DFT results

Within BLYP, tetragonal AgY5(110) [P4/mmm, #123] (film 10.0 angstroms in thickness) is found to have a vacuum work function of 1.8 eV.
tetragonal TiZr3N4(100) [I4/mmm, #139] (film 4.5 angstroms in thickness) was studied in PBEsol, where its vacuum work function equals 2.5 eV.